First-principles data

Crystal & Symmetry & Theory & Remark & Result \\
\hline
Al1 Ga1 In2 P2 Sb2 & Cm & DFT-PBEsol & - & G_VRH 30.96 GPa; Young's modulus E in the Hill approximation 79.10 GPa; highest Γ-point phonon frequency of the simulation cell 367.7 cm⁻¹; mixing energy relative to InAlPSb and InGaPSb in the Cm structure -6.328 meV per atom; Hill-averaged Poisson ratio 0.278; empirically predicted hardness HV 4.674 GPa \\
Al1 Pt1 Si1 & P4/nmm & SevenNet-0 (machine-learned potential) & - & G_VRH 26.89 GPa; Young's modulus E in the Hill approximation 76.12 GPa; second-order elastic constant C11 199.7 GPa; second-order elastic constant C12 126.3 GPa; second-order elastic constant C13 131.9 GPa; second-order elastic constant C33 174.5 GPa \\
Co3 Ir1 Ru2 Ta2 & C2/m & PET-OMat-S (machine-learned potential) & - & G_VRH 131.9 GPa; Young's modulus E in the Hill approximation 336.0 GPa; Hill-averaged Poisson ratio 0.274; polycrystalline longitudinal elastic wave velocity vl 5.467 km/s; shear sound speed (polycrystalline) 3.049 km/s; θD from elastic constants 422.9 K \\
Br2 Cl4 Li2 Re1 & P-1 & rVV10 & not the ground state & G_VRH 9.81 GPa; Young's modulus E in the Hill approximation 25.19 GPa; highest Γ-point phonon frequency of the simulation cell 309.9 cm⁻¹; highest spin moment of any atom 2.009 Bohr magnetons; mixing energy relative to Li2ReCl6 and Li2ReBr6 in the R-3 structure 3.004 meV per atom; Hill-averaged Poisson ratio 0.284 \\